Computed values

- ZnScO (P3̄, #147): r2SCAN magnetic moment 0.0 Bohr magnetons per atom
- CsRb₂In₆ (P4/mmm, #123): r2SCAN magnetic moment 0.0 Bohr magnetons per atom
- Cu₂FeF₆ (P1̄, #2): r2SCAN+U magnetic moment 0.4 Bohr magnetons per atom
- W₄CrCo₆Si (R3̄m, #166): r2SCAN calculated energy band gap 0.0 eV
- Na₃Cu₃O₄ (C2/m, #12): r2SCAN+U calculated energy band gap 1.5 eV
- SmAsS (Pnma, #62): r2SCAN E_f -1.8 eV atom⁻¹
- Sr₃RuO₅ (P6₃/mmc, #194): r2SCAN cell volume per atom 16 A^3/atom
- B₇Se₃ (C2/m, #12): r2SCAN+rVV10 crystal density 3.68 g/cm^3, energy above the convex hull of competing phases 156 meV/atom, cohesive energy (E_coh) 5.27 eV atom⁻¹
- V3O5 (Cc): r2SCAN+U crystal density 4.69 g/cm^3 [expt.: V3O5 (P2/c): density = 4.73 g/cm³]
- Ti₃Ta₃Mn₆Ge₅Si (Amm2, #38), element: Si, hole: whole: r2SCAN, with a whole hole X-ray absorption cross section at the first maximum of the silicon K edge in the full-core-hole approximation 0.202 Mb
- Ca₅Ni₉ (101̄1) (R3m, #160): r2SCAN surface formation energy 1.1 J m-2
- SrV₃NSe₄ (C2/m, #12): r2SCAN calculated energy band gap 0.2 eV